| compound | system | functional | remark | result |
|---|---|---|---|---|
| rutile-structured TiO$_{2}$ with 2 aluminum substituted for titanium and 1 missing oxygen atom per 16 formula units | (100) film commensurately strained to a RuO$_{2}$ substrate, minimum-energy configuration among those examined, P1, ideal rutile crystal axes, single domain, 0 K, all strains held constant | LDA | the same calculation in r2SCAN+rVV10 missed its lab check; the rutile cell can't hold a distortion that may lower it; the cell is polar, so this may be a frozen ferroelectric's response; undoped rutile TiO2 comes out much too soft | isotropic average of the static dielectric tensor 77.5; static dielectric constant ε$_{s}$ normal to the film plane 71.1; static dielectric constant along a 70.8; static relative permittivity along the b axis 69.4; ε$_{c}$(0) 92.1 |
| anatase TiO2 with 2 Ga for Ti and 2 Ta for Ti in 8 formula units | lowest arrangement found, stress-free, space group C2/m, the ideal anatase cell's axes a ≤ b, single domain at 0 K and fixed strain | LDA | the same calculation in r2SCAN+rVV10 missed its lab check | isotropic average of the static dielectric tensor 28.1; static dielectric constant along a 33.5; static relative permittivity along the b axis 31.8; ε$_{c}$(0) 19.1 |
| Ruddlesden-Popper Sr3Ti2O7 with 2 Hf for Ti in 2 formula units | lowest arrangement found, stress-free, space group Cc, the ideal Ruddlesden-Popper cell's axes a ≤ b, single domain at 0 K and fixed strain | PBEsol | the same calculation in r2SCAN+rVV10 missed its lab check; the cell is polar, so this may be a frozen ferroelectric's response | isotropic average of the static dielectric tensor 37.7; static dielectric constant along a 46.4; static relative permittivity along the b axis 46.4; ε$_{c}$(0) 20.1 |
| monoclinic (P21/c) Hf0.5Zr0.5O2 with Ge on 25% of the cation sites | stress-free, one quasi-random Hf12Zr12Ge8O64 cell | LDA | the monoclinic phase is strongly distorted | ⟨ε^S⟩, static relative permittivity 20.2; minimum principal static dielectric constant (clamped, constant strain) 15.9; middle eigenvalue of the static dielectric tensor at fixed strain 19.7; ε$_{max}$^S (static, largest principal value) 25.1 |